compound	space group	case	method	remark	surface energy γ [J m-2]
SrRh2B2	Fddd	(001) surface, outermost layer Rh, subsurface SrB2	r²SCAN	-	1.84
BaMgSi	Pnma	(100) surface, outermost layer Ba, subsurface Mg	r²SCAN	The ionisation energy lies outside the usual range, so it may be wrong	0.68
Ti3As	P4_2/n	(001) surface, outermost layer As (out of TiAs), subsurface Ti (out of TiAs) and Ti	r²SCAN	-	1.86
Ba4Mn3O10	Cmce	(010) surface, ending in BaO over Mn	r2SCAN+U	-	0.71
K2SrP4O12	I-4	(100) surface, ending in O over half a plane of O, P, 3 O, P and O	r²SCAN	-	0.53
BaMn(PO4)F2	P2_1/c	(010) surface, outermost layer O, subsurface Ba	r2SCAN+U	-	0.74
lanthanum arsenate (LaAsO4)	I4_1/a	(112) surface, outermost layer O, subsurface O, O and O	r²SCAN	-	0.89
Na4FeO4	P-1	(112) surface, ending in O (out of NaO) over Na, Na (out of NaO) and NaFe	r2SCAN+U	-	0.53